1. MgAl2O4 spinel [Fd-3m], P on Mg's site: r²SCAN shortest P–O bond length, q = +3 1.56 Å, displacement of P from the lattice site in charge state +3 0.01 Å, shortest P–O bond length, q = +1 1.64 Å, displacement of P from the lattice site in charge state +1 1.01 Å, shortest P–O bond length, q = 0 1.89 Å, displacement of P from the lattice site in charge state 0 0.69 Å